Mo (space group Im3̄m, No. 229), interstitial H-H pair, 108-site supercell, 1.62 Å apart, sharing 3 host neighbours, each H beside 4 Mo by r²SCAN → change in the relaxation volume on pairing 0.0 Å³, largest displacement of a host atom 0.18 Å, Bader charge of H -0.48 e, shortest H-Mo distance 1.76 Å
Ru (space group P6₃/mmc, No. 194), defect pair of silicon and off-center fluorine, each replacing one ruthenium atom,, 96-site supercell, 3.46 Å apart, on lattice sites 3.79 Å apart, sharing 2 host neighbours, F beside 3 Ru by r²SCAN → change in the relaxation volume on pairing -0.2 Å³, largest displacement of a host atom 0.06 Å, Bader charge of Si 0.32 e, shortest Si-Ru distance 2.62 Å, displacement of Si off the lattice site 0.02 Å, Bader charge of F -0.68 e